Calculated properties

compound  system  theory  remark  shortest pseudocubic lattice parameter [angstrom]  b$_{pc}$ (a$_{pc}$ ≤ b$_{pc}$ ≤ c$_{pc}$) [angstrom]  long-axis lattice parameter of the pseudocubic cell [angstrom]
P21/c HfO$_{2}$ with 12.5% of the cations replaced by Sc and 6.25% by Mo  σ = 0, single SQS configuration, Hf$_{26}$Sc$_{4}$Mo$_{2}$O$_{64}$  DFT-LDA  not checked against measurements  5.029  5.126  5.189
P21/c HfO$_{2}$ with 3.12% of the cations replaced by Y and 3.12% by P  σ = 0, single SQS configuration, Hf$_{30}$YPO$_{64}$  DFT-LDA  not checked against measurements  5.066  5.133  5.268
monoclinic Hf$_{0.25}$Zr$_{0.75}$O$_{2}$, space group P21/c, doped with yttrium (6.25% of cation sites) and containing 1.56% compensating oxygen vacancies  σ = 0, single SQS configuration, Zr$_{23}$Hf$_{7}$Y$_{2}$O$_{63}$  r2SCAN meta-GGA  -  5.178  5.219  5.346
monoclinic ZrO$_{2}$, space group P21/c, doped with holmium (6.25% of cation sites) and containing 1.56% compensating oxygen vacancies  σ = 0, single SQS configuration, Zr$_{30}$Ho$_{2}$O$_{63}$  DFT (PBEsol)  not checked against measurements  5.162  5.215  5.320
antipolar o-Hf$_{0.5}$Zr$_{0.5}$O$_{2}$ (Pbca) with 6.25% of cation sites occupied by Ge and 6.25% by Ce  σ = 0, single SQS configuration, Hf$_{14}$Zr$_{14}$Ge$_{2}$Ce$_{2}$O$_{64}$  DFT (PBEsol)  not checked against measurements  5.025  5.070  5.226
non-ferroelectric orthorhombic HfO$_{2}$ with Pbcn symmetry  lattice-matched to the polar phase's (101) plane under +3% biaxial strain, in its own preferred orientation by energy  r2SCAN+rVV10  not checked against measurements  4.921  5.169  5.683
HfO$_{2}$ (polar orthorhombic, No. 29) doped with Al and Nb on 6.25% and 6.25% of the cation sites respectively  lattice-matched to the polar phase's (001) plane under -2% biaxial strain, own minimum-energy orientation, cation disorder from a single Hf$_{28}$Al$_{2}$Nb$_{2}$O$_{64}$ SQS  DFT (PBEsol)  not checked against measurements  4.881  5.126  5.242
antipolar orthorhombic (Pbca) ZrO2 with N on 3.12% of the anion sites and compensating vacancies on 1.56% of the O sites  clamped to the polar phase's (111) plane at +2% biaxial strain, in its own lowest orientation, Zr32O61N2 cell  r2SCAN meta-GGA  not checked against measurements  5.100  5.162  5.309
antipolar orthorhombic (Pbca) HfO2 with La on 6.25% of the cation sites and compensating vacancies on 1.56% of the O sites  clamped to the polar phase's (111) plane at -1% biaxial strain, in its own lowest orientation, one quasi-random Hf30La2O63 cell  r2SCAN meta-GGA  not checked against measurements  5.017  5.085  5.247
monoclinic ZrO$_{2}$, space group P21/c, doped with scandium (12.5% of cation sites) and containing 3.12% compensating oxygen vacancies  lattice-matched to the polar phase's (001) plane under +2% biaxial strain, own minimum-energy orientation, cation disorder from a single Zr$_{28}$Sc$_{4}$O$_{62}$ SQS  r2SCAN+rVV10  not checked against measurements  5.162  5.165  5.336
antipolar orthorhombic (Pbca) ZrO2 with Ge on 6.25% of the cation sites and Sn on 6.25% of the cation sites  stress-free, one quasi-random Zr28Ge2Sn2O64 cell  DFT (PBEsol)  not checked against measurements  5.014  5.058  5.218
Sr/Ta co-doped tetragonal HfO$_{2}$ (P42/nmc) with 3.12% Sr and 6.25% Ta on the cation sites  σ = 0, single SQS configuration, Hf$_{29}$Ta$_{2}$SrO$_{64}$  HSE06 hybrid DFT  not checked against measurements; the tetragonal cell is distorted, and is tetragonal only on average  5.095  5.098  5.158
Pca2₁ HfO$_{2}$ with 6.25% Sn on the cation sites  lattice-matched to the polar phase's (001) plane under +2% biaxial strain, own minimum-energy orientation, cation disorder from a single Hf$_{30}$Sn$_{2}$O$_{64}$ SQS  DFT-LDA  not checked against measurements  4.916  5.077  5.290
non-polar orthorhombic (Pbcn) HfO2 with Y on 3.12% of the cation sites and V on 3.12% of the cation sites  stress-free, one quasi-random Hf30YVO64 cell  r2SCAN+rVV10  not checked against measurements  4.906  5.193  5.705
P21/c HfO$_{2}$ with 3.12% of the cations replaced by Ba and 3.12% by Mo  σ = 0, single SQS configuration, Hf$_{30}$BaMoO$_{64}$  DFT (PBEsol)  not checked against measurements  5.119  5.199  5.264
tetragonal HfO$_{2}$ (P42/nmc) whose cation sites are 3.12% Al and 3.12% Y and whose O sites are 1.56% vacant for charge compensation  σ = 0, single SQS configuration, Hf$_{30}$AlYO$_{63}$  DFT-LDA  not checked against measurements; the tetragonal cell is distorted, and is tetragonal only on average  5.019  5.031  5.110
antipolar orthorhombic (Pbca) Hf$_{0.5}$Zr$_{0.5}$O$_{2}$ doped with 6.25 cat.% Lu, charge-compensated by oxygen vacancies on 1.56% of the O sites  lattice-matched to the polar phase's (111) plane under 0% biaxial strain, own minimum-energy orientation, cation disorder from a single Hf$_{15}$Zr$_{15}$Lu$_{2}$O$_{63}$ SQS  DFT (PBEsol)  not checked against measurements  5.022  5.086  5.239
N-substituted m-phase Hf$_{0.5}$Zr$_{0.5}$O$_{2}$ (P21/c) with an anion-site N fraction of 3.12% and a compensating O-vacancy fraction of 1.56%  lattice-matched to the polar phase's (001) plane under -2% biaxial strain, own minimum-energy orientation, cation disorder from a single Hf$_{16}$Zr$_{16}$O$_{61}$N$_{2}$ SQS  DFT (PBEsol)  not checked against measurements  4.935  5.134  5.371
antipolar orthorhombic (Pbca) HfO2 with Sr on 6.25% of the cation sites and W on 6.25% of the cation sites  stress-free, one quasi-random Hf28Sr2W2O64 cell  DFT-LDA  not checked against measurements  4.980  5.030  5.185
antipolar orthorhombic (Pbca) Hf0.5Zr0.5O2 with Y on 12.5% of the cation sites and compensating vacancies on 3.12% of the O sites  clamped to the polar phase's (111) plane at +2% biaxial strain, in its own lowest orientation, one quasi-random Hf14Zr14Y4O62 cell  DFT-LDA  not checked against measurements  5.063  5.115  5.218
monoclinic Hf$_{0.75}$Zr$_{0.25}$O$_{2}$, space group P21/c, doped with scandium (12.5% of cation sites) and containing 3.12% compensating oxygen vacancies  σ = 0, single SQS configuration, Hf$_{21}$Zr$_{7}$Sc$_{4}$O$_{62}$  DFT (PBEsol)  not checked against measurements  5.123  5.164  5.275
P21/c ZrO$_{2}$ with 6.25% of the cations replaced by Mg and 12.5% by Ta  σ = 0, single SQS configuration, Zr$_{26}$Ta$_{4}$Mg$_{2}$O$_{64}$  DFT (PBEsol)  not checked against measurements  5.098  5.181  5.272
antipolar o-HfO$_{2}$ (Pbca) with 9.38% of cation sites occupied by La and 9.38% by V  σ = 0, single SQS configuration, Hf$_{26}$La$_{3}$V$_{3}$O$_{64}$  DFT-LDA  not checked against measurements  4.978  5.033  5.189
antipolar orthorhombic (Pbca) ZrO$_{2}$ doped with 6.25 cat.% Ga, charge-compensated by oxygen vacancies on 1.56% of the O sites  lattice-matched to the polar phase's (001) plane under -1% biaxial strain, own minimum-energy orientation, cation disorder from a single Zr$_{30}$Ga$_{2}$O$_{63}$ SQS  r2SCAN meta-GGA  not checked against measurements  5.011  5.114  5.228
antipolar orthorhombic (Pbca) ZrO2 with Al on 6.25% of the cation sites and Ta on 6.25% of the cation sites  clamped to the polar phase's (001) plane at +2% biaxial strain, in its own lowest orientation, one quasi-random Zr28Al2Ta2O64 cell  DFT (PBEsol)  not checked against measurements  4.902  5.112  5.362
antipolar orthorhombic (Pbca) HfO2 with N on 1.56% of the anion sites and F on 1.56% of the anion sites  Hf$_{32}$O$_{62}$NF cell at its equilibrium lattice parameters  r2SCAN+rVV10  not checked against measurements  4.997  5.056  5.219
antipolar orthorhombic (Pbca) Hf$_{0.5}$Zr$_{0.5}$O$_{2}$ doped with 12.5 cat.% Sc, charge-compensated by oxygen vacancies on 3.12% of the O sites  lattice-matched to the polar phase's (111) plane under -2% biaxial strain, own minimum-energy orientation, cation disorder from a single Hf$_{14}$Zr$_{14}$Sc$_{4}$O$_{62}$ SQS  DFT (PBEsol)  not checked against measurements  4.973  5.049  5.171
t-ZrO$_{2}$:Al (P42/nmc) with 12.5% Al on the cation sublattice and 3.12% charge-compensating V_O on the O sublattice  lattice-matched to the polar phase's (001) plane under 0% biaxial strain, own minimum-energy orientation, cation disorder from a single Zr$_{28}$Al$_{4}$O$_{62}$ SQS  DFT-LDA  not checked against measurements; the tetragonal cell is distorted, and is tetragonal only on average  4.984  5.015  5.170
non-polar orthorhombic (Pbcn) Hf0.5Zr0.5O2 with C on 3.12% of the anion sites and compensating vacancies on 3.12% of the O sites  σ = 0, single SQS configuration, Hf$_{16}$Zr$_{16}$C$_{2}$O$_{60}$  r2SCAN meta-GGA  not checked against measurements  4.941  5.215  5.728
Ba-substituted polar orthorhombic ZrO$_{2}$ with Ba on 6.25% of cation sites and 3.12% of the O sites vacant to compensate it  lattice-matched to the polar phase's (001) plane under 0% biaxial strain, own minimum-energy orientation, cation disorder from a single Zr$_{30}$Ba$_{2}$O$_{62}$ SQS  DFT (PBEsol)  not checked against measurements  5.049  5.131  5.299
non-polar orthorhombic (Pbcn) ZrO2 with Sc on 12.5% of the cation sites and W on 6.25% of the cation sites  stress-free, one quasi-random Zr26Sc4W2O64 cell  r2SCAN meta-GGA  not checked against measurements  4.956  5.220  5.723
Pbcn-phase HfO$_{2}$ with Mg and Mo substituting 6.25% and 6.25% of the cations, respectively  σ = 0, single SQS configuration, Hf$_{28}$Mg$_{2}$Mo$_{2}$O$_{64}$  r2SCAN+rVV10  not checked against measurements  4.877  5.183  5.704